Computed values

1. ordered Ga0.25Al0.75P (space group No. 215), Er_{Al} center, ordered alloy, at the chemical-potential limit that minimizes the defect formation energy, μ_Er = -2.61 eV and μ_Al = -0.44 eV referenced to the elements: r2SCAN with HSE06 band edges (remark: the guest's 4f shell is frozen; not checked against measurements) ΔE_f(q = 0) with the Fermi energy at the VBM 2.23 eV, ΔH_f (E_F = E_VBM + E_g/2) 2.23 eV
2. amorphous Al2O3 surface at a coverage of 7.2 OH per nm², C atom (in C2F3O2; bonded to 3 F and C) of reacted CF3COOH (split into C2F3O2 (on Al) and H (on O)), θ = 0.90 nm⁻²: HSE06 ΔSCF on r2SCAN+rVV10 geometries (remark: its lab check passed, but had no case like this; one small patch, and a learned potential made the glass; the surface is metastable, as it has a lower form; other products may be lower) C 1s BE (vs. E_vac of the adsorbate-free surface, one-point calibration to experiment) 298.03 eV
3. unsupported 6-cation-layer (001) slab cleaved from ferroelectric o-HfO2 (Pca21), polar axis: c, biaxial strain: -1.5%, adsorbates: none, face labels: by as-cut polarization: r2SCAN+rVV10 (remark: this method missed its lab check; the film left that phase as it relaxed, and what it became depends on the search) relative change in interlayer spacing from the bulk value for cation layers 1 and 2 (layer 1 at the positive face of the polarisation) 5.2 %, relative change in interlayer spacing from the bulk value for cation layers 2 and 3 (layer 1 at the positive face of the polarisation) 4.9 %, relative change in interlayer spacing from the bulk value for cation layers 3 and 4 (layer 1 at the positive face of the polarisation) 4.6 %, relative change in interlayer spacing from the bulk value for cation layers 4 and 5 (layer 1 at the positive face of the polarisation) 4.9 %, relative change in interlayer spacing from the bulk value for cation layers 5 and 6 (layer 1 at the positive face of the polarisation) 5.2 %
4. AlHBr2 on the Al-terminated (110) surface of Al3Ta: rev-vdW-DF2 (remark: this method missed its lab check on binding energies) harmonic free energy of adsorption at 10 Pa and 200 °C -1.00 eV, harmonic free energy of adsorption at 10 Pa and 300 °C -0.73 eV, harmonic free energy of adsorption at 10 Pa and 400 °C -0.47 eV
5. gas-phase dissociation Zr(OiPr)2 → Zr(OiPr) + OiPr: PBE0-D3(BJ)//ωB97X-D3(BJ) (remark: not checked against measurements; a ground state's spin is unsure) D_0 4.97 eV
6. amorphous indium gallium zinc oxide with an atomic ratio of In:Ga:Zn = 1:3:2, In atom (bonded to 5 O; 2.85 Å from the defect) at interstitial H (charge -1; as a hydroxyl; nearest metals Zn at 2.4 Å, Zn at 2.5 Å, Zn at 2.8 Å, In at 2.9 Å and Ga at 2.9 Å): r²SCAN (remark: not checked against measurements; a learned potential made the glass; metals trap two of the electrons, and in HSE06 such forms are almost never as stable as charge +1; without the cell's charged background, about 0.2 eV higher per unit of positive charge; with the core hole its sign may differ) initial-state In 1s binding energy relative to the average for indium in the defect-free film -0.39 eV, ΔE_B(In 1s, initial state) with respect to the same site in the defect-free cell 0.02 eV
7. amorphous In-Ga oxide (In:Ga = 1:5), O atom (bonded to 3 Ga; 3.29 Å from the defect) at interstitial H (charge +1; as a hydroxyl; nearest metals Ga at 2.5 Å, Ga at 2.5 Å, Ga at 2.7 Å, Ga at 2.8 Å and Ga at 3.1 Å): HSE06 on r2SCAN geometries (remark: such values missed their lab check; a learned potential made the glass) C_Q(¹⁷O) 5.56 MHz
8. BC adsorbed on the Al/Rh-terminated RhAl(110) surface: rev-vdW-DF2 nearest-neighbour B_ads–Rh_surf distance 2.01 Å, nearest-neighbour B_ads–Al_surf distance 2.22 Å, nearest-neighbour C_ads–Rh_surf distance 1.99 Å, nearest-neighbour C_ads–Al_surf distance 2.10 Å, r(B–C) within the adsorbate 1.43 Å
9. amorphous InGaZnO4 of low density (5.24 g/cm³), O atom (bonded to 1 In, 1 Ga and 2 Zn; to 2 In and 2 Zn without the defect; 2.26 Å from the defect) at an O vacancy (charge +2; the missing O was bonded to 2 Ga and 1 Zn; nearest metals Zn at 2.3 Å, Ga at 2.5 Å, Ga at 2.7 Å, In at 3.3 Å and Ga at 3.8 Å): HSE06 on r2SCAN geometries (remark: such values missed their lab check; a learned potential made the glass; includes a lasting rearrangement of the glass) C_Q(¹⁷O) 2.25 MHz
10. NH2/NH-terminated amorphous Si3N4 (4.3 NH2/nm², 4.3 NH/nm²), reaction [C4H8O]* + Mo(CO)6 → [C4H8O]Mo(CO)5* + CO at a full inhibitor layer of butanal (bound by butanal → C4H8O*; 0.9 per nm²), 10 Pa gas pressure, 1.16 nm² cell: transition-state theory on ωB97M-V//r2SCAN+rVV10 (remark: not checked against measurements; a higher saddle may lie on the way; from a constrained structure, not a true saddle; its edge-sharing tetrahedra may be unusually reactive; one patch of a glass that a learned potential made; the slab has a lower form; with estimated vibrations) log10 of the rate constant from the adsorbed state in s⁻¹ at 250 °C -12.9
11. reaction of Ti(NH2)3(NHTi(NH2)3) with HCl in water to yield TiCl(NH2)3 and Ti(NH2)4, undissociated solutes at 1 mol L⁻¹ in pure water, no explicit solvent molecules: LC-ωPBE-D3(BJ)/SMD//B3LYP-D4 (remark: checked against only a few measurements) reaction Gibbs energy Δ_rG at 25 °C -95.3 kJ/mol
12. a-In-Ga-O (cation ratio In:Ga = 3:1), O atom (neighbours Ga at 1.91 Å (which has 5 O), In at 2.23 Å (6 O), In at 2.25 Å (6 O), In at 2.36 Å (5 O)), defect-free, quenched sample 1, rearranged to a lower-energy structure, broadened by 1 eV, energy axis aligned to the experimental ZnO peak: r2SCAN with half a core hole (remark: not checked against measurements; a learned potential made the glass) O K-edge XANES peak height (absolute cross section, peak 1 of 2) 1.45 Mb, X-ray absorption cross-section σ at the 2nd of 2 O K-edge peaks 1.08 Mb
13. free pair of neutral niobium and silver atoms, lowest electronic state found, classical scattering, repulsive part of the potential, Ag projectile on a stationary Nb target, lab-frame energy: scalar-relativistic r2SCAN (remark: not checked against measurements) nuclear stopping cross section per target atom at a projectile energy of 216 eV 516 eV Å², nuclear stopping cross section per target atom at a projectile energy of 648 eV 999 eV Å², nuclear stopping cross section per target atom at a projectile energy of 2161 eV 1940 eV Å², nuclear stopping cross section per target atom at a projectile energy of 6483 eV 3120 eV Å²
14. Si2N2O layer on the (001) surface of silicon, Si atom (bonded to 3 N at 1.68 to 1.78 Å and 1 Si at 2.30 Å; 0.8 Å into the amorphous Si2N2O from the interface) in a stack: HSE (remark: one small model of the interface) ground-state IAO charge of Si 1.13 e
15. a 5-layer stack of WSe2 in AbA BaB CbC BcB CbC stacking, sites lettered from the bottom, anions in capitals: optB86b-vdW (remark: not checked against measurements) valence-band maximum (VBM) vs. vacuum above the slab -5.032 eV, conduction band edge E_c relative to the vacuum level on the upper side -3.979 eV
16. ligand redistribution IrF6(g) + Al(C2H5)3(g) → Ir(C2H5)F5(g) + Al(C2H5)2F(g): r2SCAN-D4//ωB97X-D3(BJ) (remark: not checked against measurements; strong spin-orbit coupling is left out) transition-state enthalpy at 298 K (relative to the separated reactants, quartet path, step 1 of 2) -206.4 kJ/mol
17. an isolated pair of neutral P and Ag atoms, lowest electronic state found, head-on collision, by centre-of-mass energy: scalar-relativistic PBE0 (remark: not checked against measurements) minimum internuclear distance at a collision energy of 1000 eV 0.545 Å, minimum internuclear distance at a collision energy of 3000 eV 0.3721 Å
18. alpha-quartz SiO2 (space group No. 154), nearest-neighbor F_{O}–V_{O} pair, charge state +1: r²SCAN (remark: such values missed their lab check) initial-state shift in O 1s core-electron binding energy (ΔCEBE) from its perfect-crystal value, for a single atom 3.4 Å from the defect center 1.37 eV, initial-state shift in O 1s core-electron binding energy (ΔCEBE) from its perfect-crystal value, for a single atom 3.6 Å from the defect center 0.96 eV, initial-state shift in O 1s core-electron binding energy (ΔCEBE) from its perfect-crystal value, for a single atom 3.8 Å from the defect center 1.41 eV, initial-state shift in O 1s core-electron binding energy (ΔCEBE) from its perfect-crystal value, for a single atom 4.1 Å from the defect center 0.77 eV, initial-state shift in O 1s core-electron binding energy (ΔCEBE) from its perfect-crystal value, for a single atom 4.3 Å from the defect center 0.67 eV
19. a-In-Zn-O (cation ratio In:Zn = 1:3), Zn atom (bonded to 4 O; 2.63 Å from the defect) at an O vacancy (charge 0; the missing O was bonded to 2 In and 2 Zn; nearest metals In at 1.7 Å, Zn at 2.3 Å, In at 2.5 Å, Zn at 2.6 Å and Zn at 3.1 Å): r²SCAN (remark: not checked against measurements; a learned potential made the glass; it may ionize in a larger cell; includes a lasting rearrangement of the glass; with the core hole its sign may differ) initial-state Zn 1s binding energy relative to the average for zinc in the defect-free film -0.18 eV, ΔE_B(Zn 1s, initial state) with respect to the same site in the defect-free cell 0.07 eV
20. Si–N bond cleavage by F⁻ in the silicon nitride cluster model Si(OH)3-NH2 in aqueous solution, with 2 extra explicit water molecules and 1 M etchant, via an associative route: DLPNO-CCSD(T)/CBS//B3LYP-D4 plus ωB97M-V/SMD solvation (remark: this method missed its lab check) G(TS4) − G(separated reactants) for Si-N cleavage at 25 °C 8.7 kJ/mol, product-complex free energy at 25 °C, referenced to the free reactants -22.6 kJ/mol
21. CCCCC* → CCCC* + C* on Ru(10-15): RPBE//rev-vdW-DF2 E_a from the adsorbed reactant 1.09 eV
22. pristine NiAl(110), Ga atom (in C4H10Ga; bonded to 2 C, and to 2 Ni and Al of the surface) of reacted GaEt3 (split into C4H10Ga (on Al and Ni) and C2H5 (on Al and Ni)), θ = 1.08 nm⁻²: RPBE ΔSCF on r2SCAN+rVV10 geometries (remark: not checked against measurements; other products may be lower) core-level Ga 2p3/2 binding-energy shift (relative to Ga bonded to 3 C in gaseous GaEt3, after adding the adsorbate-free surface's work function) -1.94 eV
23. polar orthorhombic (Pca21) Hf0.5Zr0.5O2 with Si on 3.12% of the cation sites and uncompensated vacancies on 1.56% of the O sites, stress-free, one quasi-random Zr16Hf15SiO63 cell, uniform polarization reversal with the polar and spacer layers swapping roles: HSE06 on r2SCAN+rVV10 geometries (remark: the band's highest image may be no saddle) theoretical VBM–CBM gap (at the transition state) 2.32 eV
24. amorphous Ga2O3, O atom (bonded to 3 Ga; 3.97 Å from the defect) at interstitial H (charge -1; as H on metal; nearest metals Ga at 1.6 Å, Ga at 2.1 Å, Ga at 2.8 Å, Ga at 2.8 Å and Ga at 3.5 Å): HSE06 on r2SCAN geometries (remark: such values missed their lab check; a learned potential made the glass; usually not the lowest form at this charge) C_Q(¹⁷O) 6.78 MHz